In4As3P (P-43m) was studied in r2SCAN+rVV10, where its net magnetic moment μ equals 0.00 μB per atom.
Mg2In2Se5 (P-3m1) was studied in HSE06+D3, where its formation energy equals -1.01 eV atom⁻¹.
LaRh3Pb2 (P6/mmm) was studied in r2SCAN meta-GGA, where its volume equals 21.2 Å³ per atom.
Within r2SCAN+rVV10, Sc5Sb4S (R-3m) is found to have a formation energy of -1.30 eV atom⁻¹.